Computed values

r2SCAN meta-GGA predicts that CaP2 (P21/c) has a Pugh's ductility index (B/G) of 1.33, a speed of longitudinal sound waves of 5.30 km/s, a S-wave velocity VS of 3.25 km/s, a mean acoustic wave velocity of 3.58 km/s, a ΘD of 381 K and a minimum lattice thermal conductivity κ_min of 0.83 W/mK.

r2SCAN meta-GGA predicts that Au1 Ni2 Pt1 (P4/mmm) has a mean Bader charge on nickel atoms of 0.39 e, a mean Bader charge on platinum atoms of -0.43 e and a mean Bader charge on gold atoms of -0.34 e.

r2SCAN+rVV10 gives C12H16Br2N4NiO4 (P2_1/c) a volume of 10.3 Å³ per atom.

r2SCAN+rVV10 gives defect chalcopyrite ZnIn2Se4 a zinc 3d occupation number per atom of 10, an occupied Zn 3d band centre relative to the VBM of -6.31 eV, an indium 5s occupation number per atom of 1.0, an occupied In 5s band centre relative to the VBM of -5.88 eV, an indium 5p occupation number per atom of 1.6 and a selenium 4p occupation number per atom of 4.7.

r2SCAN meta-GGA predicts that B2 Ba2 Mg2 O10 Te1 (Cmce) has an electron effective mass along a of 0.61 mₑ, a me* along b of 0.73 mₑ and an electron effective mass along c of 0.74 mₑ.

r2SCAN+U predicts that Cu1 Li1 Np1 O4 (Imma) has a magnitude of e²qQ/h at the Cu site of 44.8 MHz and a maximum copper nuclear quadrupole resonance (NQR) frequency of 22.4 MHz.

r2SCAN+rVV10 gives BaPbHgCl6 (P-31c) a mean Bader charge on barium atoms of 1.64 e, a mean Bader charge on lead atoms of 1.34 e, a mean Bader charge on mercury atoms of 0.98 e and a mean Bader charge on chlorine atoms of -0.66 e.

r2SCAN meta-GGA gives Cd2 H6 Ru1 (Fm-3m) an electron effective mass of 1.00 mₑ.